Within ωB97M-V//ωB97X-D3(BJ), gaseous MnO2Cl (name: chlorodioxomanganese) (remark: not checked against measurements; a ground state's spin is unsure) is found to have a vertical electron affinity of 3.22 eV.
V_O near the SiO₂/GaN interface on the polar faces of GaN (a-SiO₂/GaN(0001) Ga-face, interface 1, 0.7 Å into the a-SiO₂, site bonded to 2 Ga and 1 Si) was studied in HSE (remark: one site in one model; this method missed its lab check; includes rebonding), where its mass-weighted displacement ΔQ between the charge states (+2/0) equals 10.4 amu^½ Å.